Simulation summary

With HISS, we obtain for C$_{3}$H$_{3}$BrN$_{2}$O$_{3}$ (space group P2$_{1}$/m) (+1% equibiaxial strain in (001)) a mean electron effective mass of 4.22 m_e.